the gas-phase dissociative electron attachment e⁻ + GeH2(AsH3) → GeH(AsH3) + H⁻ | CCSD(T)//ωB97X-D3(BJ) (remark: not checked against measurements) | thermodynamic energy threshold E_thr at 0 K: 2.23 eV